NaNiIO6 (0001) (P312, no. 149), spin-restricted by r2SCAN+U -> specific surface energy 1.61 J/m2
Y3ZrO (111) (Pm-3m, no. 221) by DFT (r2SCAN) -> specific surface energy 1.15 J/m2